Computed values

We ran DFT (r2SCAN) on triclinic InAl2GaP2Sb2 [P1] (remark: doubtful) and found that its conduction-band effective mass is 0.20 m_e.
We ran DFT (PBEsol) on monoclinic Cu2SiS3 [Cc] and found that its conduction-band effective mass is 0.21 m_e.